DFT results

1. NbC (space group Fm-3m), interstitial Mo: DFT (r2SCAN) (remark: not checked against measurements) solution energy (against bulk Mo) 9.34 eV
2. OSG (SiCOH) with one methyl group per Si atom (modeled as Si₂₂C₂₂O₃₃H₆₆), one CO2 molecule, lowest-energy solute site in one amorphous cell, centred 2.13 Å from the nearest atom of the solute-free host, minimum solute–host separation r(C–H) = 2.56 Å: r2SCAN on r2SCAN+rVV10 geometries (remark: not checked against measurements; the glass is a bond-switching model) solution energy (from the free gas, negative if bound) -0.13 eV